At the HSEsol level, monoclinic Fe13Si2 (C2/m) shows a magnetization M of 2.3 μB/atom.

According to HISS, a (0001) slab of hexagonal cobalt metal (P6/mmm) (10.4 Å film) (remark: doubtful: the cells may be in different spin or electronic states, so their differences needn't come from the stated change) has a magnetization M of 1.9 μB/atom.

At the HISS level, a (11-20) film of Ru2Co2NiAl5 (about 8 Å thick (on the ordered crystal's own axes), with Si for the outermost Al) shows a magnetization M of 0.2 μB/atom.

According to DFT (PBEsol), a (110) film of CrIr4 (about 8 Å thick ({210} on the underlying cubic axes), with Au for the outermost Ir) has a magnetization M of 0.3 μB/atom.

At the DFT (r2SCAN) level, a (10-10) slab of trigonal Sn2NiF6 (P-3) (20.3 Å film) shows a magnetization M of 0.2 μB/atom.

At the DFT (r2SCAN) level, the (110) surface of MnFe4Al3 (P4/mmm) (6.0 Å film) shows a magnetization M of 1.7 μB/atom.

According to hybrid DFT (HSE06), a thin (101)-oriented layer of trimanganese dinitride (about 11 Å thick, with Fe for the outermost Mn) has a magnetization M of 1.8 μB/atom.

According to DFT (PBEsol), a (0001) slab of rhombohedral MgCoO3 (R-3) (9.0 Å film) has a magnetization M of 0.2 μB/atom.